With DFT-r2SCAN, we obtain for Tb2Ni3B6 (Cmmm) a nearest neighbours (B–B) of 1.74 Å, a nearest neighbours (Ni–B) of 2.13 Å and a nearest neighbours (Tb–B) of 2.73 Å.
Calculations on BiI2Br (C2/m, monoclinic) with r²SCAN+rVV10 yield a nearest neighbours (Bi–Br) of 2.91 Å and a nearest neighbours (Bi–I) of 3.06 Å.
Calculations on Ca6Mg2P (Fm-3m, cubic) with DFT-r2SCAN yield a nearest neighbours (Ca–P) of 2.75 Å and a nearest neighbours (Ca–Mg) of 3.84 Å.
With r²SCAN+rVV10, we obtain for Cs5AgO2Te (P4/mmm, tetragonal) a nearest neighbours (Ag–O) of 2.01 Å, a nearest neighbours (Cs–O) of 2.91 Å and a nearest neighbours (Cs–Te) of 3.94 Å.
Calculations on Y2Ir3CuSi4 (P-4m2, tetragonal) with DFT-r2SCAN yield a nearest neighbours (Ir–Si) of 2.36 Å, a nearest neighbours (Cu–Si) of 2.42 Å and a nearest neighbours (Y–Ir) of 3.12 Å.
With DFT-r2SCAN, we obtain for FePt3 (P6_3/mmc, hexagonal) a nearest neighbours (Fe–Pt) of 2.73 Å.
Calculations on Na4Mn3NbS8 (R-3m, rhombohedral) with DFT-r2SCAN yield a nearest neighbours (Mn–S) of 2.48 Å, a nearest neighbours (Nb–S) of 2.49 Å and a nearest neighbours (Na–S) of 2.80 Å.
With DFT-r2SCAN, we obtain for V5CrGe2 (P-4m2, tetragonal) a nearest neighbours (V–V) of 2.33 Å, a nearest neighbours (V–Cr) of 2.35 Å and a nearest neighbours (V–Ge) of 2.63 Å.
With r²SCAN+U, we obtain for CaPuV2O8 (I-4m2) a nearest neighbours (V–O) of 1.71 Å, a nearest neighbours (Pu–O) of 2.31 Å and a nearest neighbours (Ca–O) of 2.36 Å.
With r²SCAN+U, we obtain for NiP3O9 (Pccn, orthorhombic) a nearest neighbours (P–O) of 1.48 Å and a nearest neighbours (Ni–O) of 1.87 Å.
With DFT-r2SCAN, we obtain for CsSr2Nb3O10 (P4/mmm) a nearest neighbours (Nb–O) of 1.76 Å, a nearest neighbours (Sr–O) of 2.62 Å and a nearest neighbours (Cs–O) of 3.21 Å.
Calculations on RbKCuBr4 (P2_1/m, monoclinic) with r²SCAN+rVV10 yield a nearest neighbours (Cu–Br) of 2.35 Å, a nearest neighbours (K–Br) of 3.23 Å and a nearest neighbours (Rb–Br) of 3.42 Å.
With DFT-r2SCAN, we obtain for Sc2ZrSi2 (P4/mbm) a nearest neighbours (Si–Si) of 2.48 Å, a nearest neighbours (Sc–Si) of 2.78 Å and a nearest neighbours (Zr–Si) of 2.82 Å.
Calculations on PbMnPuO5 (P-1, triclinic) with r²SCAN+U yield a nearest neighbours (Pu–O) of 1.96 Å, a nearest neighbours (Mn–O) of 1.98 Å and a nearest neighbours (Pb–O) of 2.33 Å.
With r²SCAN+rVV10, we obtain for LiAgHg2Br6 (R-3, rhombohedral) a nearest neighbours (Hg–Br) of 2.57 Å, a nearest neighbours (Li–Br) of 2.70 Å and a nearest neighbours (Ag–Br) of 2.83 Å.
Calculations on Co2Pd2O7 (Fd-3m, cubic) with r²SCAN+U yield a nearest neighbours (Pd–O) of 1.96 Å and a nearest neighbours (Co–O) of 2.08 Å.